With r²SCAN, we obtain for hafnon (hafnium orthosilicate) (sheared by +3% between the [110] and [001] axes) an E$_{strain}$ of 3.562 meV atom⁻¹ and a σ$_{shear}$ of 3.584 GPa. With rVV10, we obtain for V$_{2}$MoTe$_{6}$ in C2/m, no. 12 (-0.75% strain applied along the [010] axis) an E$_{strain}$ of 0.474 meV atom⁻¹ and a uniaxial stress (+ tensile, − compressive) of -0.705 GPa. Calculations on LaYTa$_{2}$O$_{8}$ in P2, no. 3 ((001)-plane biaxial strain: +2.4%, cell clamped out of plane) with r²SCAN yield an E$_{strain}$ of 13.76 meV atom⁻¹ and a mean in-plane normal stress in the tension-positive convention of 6.573 GPa. Calculations on PtCl3I in C2/m (+2.4% equibiaxial strain in (001), other strain components zero) with rVV10 yield an E$_{strain}$ of 7.300 meV atom⁻¹ and a mean in-plane normal stress in the tension-positive convention of 1.794 GPa. With r²SCAN, we obtain for Cd$_{4}$SeTe$_{3}$ in Pm, no. 6 (ε$_{biax}$ = -1.5% in the (001) plane) an E$_{strain}$ of 2.971 meV atom⁻¹ and a mean in-plane normal stress in the tension-positive convention of -0.944 GPa. With PBEsol, we obtain for KNaPb$_{2}$Br$_{6}$ in R3, no. 146 (+1.6% strain applied along the [1$\bar{1}$00] axis) an E$_{strain}$ of 0.341 meV atom⁻¹ and a uniaxial stress (+ tensile, − compressive) of 0.196 GPa. With PET-OMat-S (machine-learned potential), we obtain for rock-salt calcium selenide in Fm$\bar{3}$m, no. 225 (+1% strain applied along the [111] axis) an E$_{strain}$ of 0.563 meV atom⁻¹ and a uniaxial stress (+ tensile, − compressive) of 0.684 GPa. With r²SCAN, we obtain for spinel zinc gallate in Fd$\bar{3}$m, no. 227 (-0.5% strain applied along the [111] axis) an E$_{strain}$ of 0.240 meV atom⁻¹ and a uniaxial stress (+ tensile, − compressive) of -1.483 GPa. Calculations on orthorhombic germanium monosulfide (+1.6% strain applied along the [001] axis) with LDA (remark: doubtful: it relaxed to a cell whose proportions differ from the given one's by over 8%) yield an E$_{strain}$ of 0.482 meV atom⁻¹ and a uniaxial stress (+ tensile, − compressive) of 0.518 GPa. Calculations on KTaO3 in Pm-3m (+5.4% shear strain between [001] and [110]) with r²SCAN yield an E$_{strain}$ of 12.47 meV atom⁻¹ and a σ$_{shear}$ of 5.830 GPa. Calculations on titania in Pna2$_{1}$, no. 33 (-1% strain applied along the [010] axis) with PET-OMAD-S (machine-learned potential) yield an E$_{strain}$ of 0.235 meV atom⁻¹ and a uniaxial stress (+ tensile, − compressive) of -0.308 GPa. Calculations on CdGeAsSb in Cc, no. 9 ((100)-plane biaxial strain: +2%, cell clamped out of plane) with PET-OMat-S (machine-learned potential) yield an E$_{strain}$ of 7.645 meV atom⁻¹ and a mean in-plane normal stress in the tension-positive convention of 1.964 GPa.